Calculated properties

MgFe₂O₄ (magnesium ferrite) [I4₁/amd] | PBEsol+U | magnetic moment per atom: 0.00 μ_B/atom [expt.: MgFe2O4 (spinel, Fd-3m): saturation moment per atom 0.157 μB]